amorphous Al₂O₃ with one added Ge atom, net charge 0, mean of per-cell minimum-energy sites / DD-PBE0 on r2SCAN geometries (remark: not checked against measurements; a learned potential made the glass) / solution energy (against a free Ge atom): -0.75 eV
amorphous InGaZnO₄ with one added Sr atom, charge state q = +2, electron chemical potential at midgap, average over the cells' most stable sites / r2SCAN+rVV10 on r2SCAN geometries (remark: not checked against measurements; a learned potential made the glass) / solution energy (against bulk Sr): -6.13 eV / solution energy (against a free Sr atom): -8.11 eV
interstitial La in a-SiCN:H with 39 at.% H, charge state q = +3, electron chemical potential at midgap, average over the cells' most stable sites / HSE06 on r2SCAN geometries (remark: not checked against measurements; the glass is a bond-switching model; the glass settled further in some cells) / solution energy (against a free La atom): -2.01 eV
Ru₂Al₃ in #139, interstitial oxygen atom (Oᵢ), lowest-energy site, O referenced to gas-phase O₂ / r2SCAN+rVV10 on rescaled r2SCAN geometries (remark: not checked against measurements) / solution energy (without zero-point energy): -1.26 eV / solution energy (with zero-point energy from r2SCAN): -1.22 eV